DFT results

Calculations on the point defect Sn_Tl in Li3TlTe3 in Pm-3m (1 in 4) with r²SCAN yield a lattice parameter a of 5.986 Å, an average bond length at the dopant site (6 nearest neighbors) of 2.906 Å and an atomic volume change ΔΩ/Ω_0 of -0.568 %.

With PBEsol, we obtain for the point defect Co_Fe in FeNi2 in I4/mmm (11.1% Co) a lattice parameter a of 2.468 Å, a length of lattice vector c of 10.45 Å, an average bond length at the dopant site (12 nearest neighbors) of 2.456 Å and an atomic volume change ΔΩ/Ω_0 of -0.163 %.

Calculations on the point defect Y_Ca in CaMg4Hf in P-6m2 (25% Y) with PBE yield a lattice parameter a of 5.960 Å, a length of lattice vector c of 9.537 Å, an average bond length at the dopant site (16 nearest neighbors) of 3.506 Å and an atomic volume change ΔΩ/Ω_0 of -0.875 %.

Calculations on the point defect Au_Cu in hcp copper in P6_3/mmc (1 in 36) with PBEsol yield a lattice parameter a of 2.526 Å, a length of lattice vector c of 4.179 Å, an average bond length at the dopant site (12 nearest neighbors) of 2.588 Å and an atomic volume change ΔΩ/Ω_0 of 1.615 %.

Calculations on SbNiO3 in R3 with PBE yield a lattice parameter a of 5.333 Å and a length of lattice vector c of 14.59 Å.

Calculations on the point defect Sb_Ge in Ca4GeN4 in P2_1/c (1 in 4) with PBEsol yield a lattice parameter a of 9.231 Å, a unit-cell edge length b of 6.043 Å, a length of lattice vector c of 11.20 Å, an average bond length at the dopant site (4 nearest neighbors) of 2.017 Å and an atomic volume change ΔΩ/Ω_0 of 2.539 %.

Calculations on the point defect Ti_V in sodium orthovanadate (Na3VO4) in I-42m (1 in 4) with PBEsol yield a lattice parameter a of 5.011 Å, a length of lattice vector c of 9.552 Å, an average bond length at the dopant site (4 nearest neighbors) of 1.814 Å and an atomic volume change ΔΩ/Ω_0 of 1.315 %.

With PBE, we obtain for Hf3TiC4 in R-3m a lattice parameter a of 3.247 Å and a length of lattice vector c of 31.68 Å.